{"formula": "cubic Pd₇Ta", "sg": "No. 225", "xc": "GFN1-xTB (tight binding)", "volume [Å³/atom]": 15.2}
{"formula": "C3Te2", "sg": "Cmce", "case": "at 2 GPa", "xc": "r²SCAN+D3(BJ)", "volume [Å³/atom]": 21.5}
{"formula": "trigonal Pb₂Mg₂SSe₃", "sg": "No. 156", "xc": "GLLB-SC", "hole mass (harmonic mean over directions) [m_e]": 1.161}
{"formula": "orthorhombic Pt₅IrWTa", "sg": "No. 38", "xc": "DFT-HSE06", "energy of formation [eV/atom]": -0.54}
{"formula": "VNi2Zn3", "sg": "P4/mmm", "xc": "DFT-r2SCAN", "density [g/cm³]": 8.284, "mean distance to the nearest neighbour [Å]": 2.511, "lattice constant a [Å]": 2.667, "lattice constant c [Å]": 10.27, "mean distance from the V site to its 12 nearest neighbours [Å]": 2.681}
{"formula": "tetragonal Ga₂HgCoSr", "sg": "No. 123", "xc": "WC", "density of states within about 0.2 eV of the Fermi level [states/eV per atom]": 0.607}
{"formula": "orthorhombic PSF₃", "sg": "No. 31", "xc": "GLLB-SC", "mean electron mass [m_e]": 0.79}
{"formula": "rhombohedral Ag₂S₃", "sg": "No. 166", "case": "at 5 GPa", "xc": "r²SCAN+D3(BJ)", "volume [Å³/atom]": 16.7}
{"formula": "trigonal Sn₃S₂Se₂Te₂", "sg": "No. 156", "xc": "rev-vdW-DF2", "volume [Å³/atom]": 27.0}
{"formula": "orthorhombic PbPt₁₀Ge", "sg": "No. 47", "xc": "PET-MAD-S 1.6 (machine-learned potential)", "bulk modulus [GPa]": 192}
{"formula": "tetragonal TlAgSiSe₄", "sg": "No. 82", "xc": "DFT-PBEsol", "bulk modulus [GPa]": 33}
{"formula": "Hg2SSe", "sg": "Pmmn", "xc": "DFT-PBEsol", "calculated band gap [eV]": 0.00}